tungstenite (tungsten disulphide) (P63/mmc), free-standing 2D crystal, 4 layers / r2SCAN+D3(BJ) / mean distance to the closest neighbouring atom 2.406 angstrom / separation of the outermost nuclei along the surface normal 21.77 angstrom / average layer-to-layer distance 6.215 angstrom
ordered Sn0.5Ge0.5Se0.125S0.875 (P1) / MACE-MPA-0 (machine-learned potential) (remark: doubtful: it includes the strain energy of another functional's geometry) / ΔE_mix vs. P21/c SnGeS2 and P21/c SnGeSe2 2.024 meV/atom
Zn2AuMg(100) (I4/mmm), 4.0 Å film / vdW-DF2 (remark: doubtful) / work function Φ 3.28 eV
PdCoFe2 (P4/mmm), point defect Rh_{Co} (14-fold site), 8.33% Rh / DFT (r2SCAN) / density of states within about 0.4 eV of the Fermi energy 0.581 states/eV per atom / spin polarization ratio near the Fermi energy -57.73 % / total magnetization of the cell 97.67 Bohr magnetons / max. atomic spin moment ms 3.222 Bohr magnetons
MgSrS2O8 (R-3), point defect V_{O}× (4-fold site), 48-atom cell, from the pure elements / DFT (r2SCAN) / ΔEf 3.14 eV
Pd6IrCo5 (P3m1), middle pair / r2SCAN+rVV10 (remark: doubtful: it includes the strain energy of another functional's geometry) / defect–defect interaction energy (negative if attractive) -0.092 eV
Au4Pt2Ca (I4/mmm) / DFT (r2SCAN) / formation energy per atom -0.41 eV per atom
GaSeTe (P1) / hybrid DFT (HSE06) / hole effective mass (harmonic mean over directions) 0.387 m0
GaZnPu (Imma) / PET-OMat-S (machine-learned potential) / polycrystalline transverse sound velocity 1.595 km/s / Debye characteristic temperature from elastic data 198.5 K
MoNbTa2S8 (Pmm2), point defect V_{S}× (next to 2 Nb and 1 Ta), 24-atom cell / r2SCAN+rVV10 / density of states within about 0.4 eV of the Fermi energy 0.390 states/eV per atom
BaAuIn2Si (I4mm), neutral Si-on-Au antisite, 25-atom cell, from the pure elements / DFT (r2SCAN) / ΔEf 1.46 eV
ZrTiO4 (P21), (001) surface, 15.3 Å film / SCAN (remark: doubtful: it includes the strain energy of another functional's geometry) / surface energy 2.69 J/m²
hexagonal iron germanide / DFT (r2SCAN) / magnetic moment per atom 1.01 μ_B/atom [measured: FeGe (B20, P213): saturation moment per atom 0.5 μB (bulk, field-saturated helimagnet)]
Sc8As3PSe4 (R-3m), point defect Cl_{Se} (site 1 of 2), 1 in 8 / DFT (PBEsol) / energy of substitution 0.52 eV
GaFrSSe(110) (P-1), 10.6 Å film / hybrid DFT (HSE06) / E_vac − E_VBM 5.59 eV
CrCuBaAs2 (I-4m2) / DFT (PBEsol) / magnetic moment per atom 0.60 μ_B/atom